When Al2Ga2PAs2Sb (space group P1) is calculated with DFT (PBEsol), the hole eff. mass (directional harmonic avg.) is 0.169 m0 and the enthalpy of mixing ΔH_mix from the I-4 end members Ga4PAs2Sb and Al4PAs2Sb is 3.898 meV per atom.
When ordered Ta0.25Nb1.75O3 (space group No. 146) is calculated with DFT (PBEsol) (remark: doubtful: the gap is so narrow that the bands may be inverted), the hole eff. mass (directional harmonic avg.) is 2.202 m0.